Formula & Space group & System & Method & E_vac − EF [eV] \\
\hline
Ba3PdIn2 & C2/c & (010) facet & DFT-r2SCAN & 1.91 \\
Sr3CrN3 & P63/m & (11-22) facet, NM calculation & DFT-r2SCAN & 2.33 \\